| Formula | Space group | Case | Method | Remark | Result |
|---|---|---|---|---|---|
| ScCo4Al8 | I4/mmm | +0.8% biaxial strain in the (110) plane | GGA-PBEsol | - | mean density of states in a window of roughly ±0.4 eV centred on E_F 0.650 states/eV per atom; total energy per atom referenced to zero strain 1.526 meV/atom; average in-plane stress (σ_xx + σ_yy)/2 (tensile > 0) 2.292 GPa |
| ZnCdPbO3 | P4mm | - | rev-vdW-DF2 | - | mean density of states in a window of roughly ±0.4 eV centred on E_F 0.072 states/eV per atom |
| MnFeCoPd | P4mm | - | GGA-PBEsol | - | mean density of states in a window of roughly ±0.4 eV centred on E_F 1.095 states/eV per atom; highest spin moment of any atom 3.009 μ_B |
| NbW3S7Se | Pm | under biaxial strain of -1% in the (001) plane | GFN1-xTB (tight binding) | doubtful: the average over energy may be far from the value at the Fermi level itself, and can even change the other way | mean density of states in a window of roughly ±0.4 eV centred on E_F 0.323 states/eV per atom |
| Hf8C5 | R-3m | under biaxial strain of -2% in the (0001) plane | revTPSS | - | mean density of states in a window of roughly ±0.4 eV centred on E_F 0.405 states/eV per atom |
| ordered Hf0.625Zr0.375N | Cm | -2% axial strain in the [010] direction | GGA-PBEsol | - | mean density of states in a window of roughly ±0.4 eV centred on E_F 0.298 states/eV per atom; uniaxial tensile stress (negative in compression) -7.595 GPa |
| TiPt6Si6 | P6/mmm | at a pressure of 10 GPa | GGA-PBE | - | mean density of states in a window of roughly ±0.4 eV centred on E_F 0.516 states/eV per atom; spin polarisation near the Fermi level 3.74 %; highest spin moment of any atom 0.306 μ_B |
| Bi3TiAl2O9 | P4/mmm | at a pressure of 8 GPa | GGA-PBEsol | - | mean density of states in a window of roughly ±0.4 eV centred on E_F 0.181 states/eV per atom |
| ZrTa5C6 | P-3m1 | - | GGA-PBE | - | mean density of states in a window of roughly ±0.4 eV centred on E_F 0.303 states/eV per atom |
| In6PAs2Sb3 | Cm | biaxially strained by +1% in the (100) plane, cell otherwise fixed | r²SCAN+rVV10 | - | mean density of states in a window of roughly ±0.4 eV centred on E_F 0.406 states/eV per atom |
| ordered Ta1.5Nb1.5CN2 | Pm | - | DFT-LDA | - | mean density of states in a window of roughly ±0.4 eV centred on E_F 0.251 states/eV per atom |
| Pb3Si5Ge8 | Pmm2 | - | GGA-PBE | - | mean density of states in a window of roughly ±0.4 eV centred on E_F 0.143 states/eV per atom |